Simulation summary

Compound & Symmetry & System & Theory & Ni–B distance to the 4 nearest B neighbors [angstrom] & Ni–P distance to the 2 nearest P neighbors [angstrom] & Nickel–phosphorus separation for the 3rd to 6th closest neighbouring phosphorus atoms [angstrom] \\
\hline
zinc blende BP & F4̄3m & Ni in an interstitial position (Niᵢ), net charge: +1, unpaired electrons: 1 & r2SCAN meta-GGA & 2.05 & 2.33 & 2.34 \\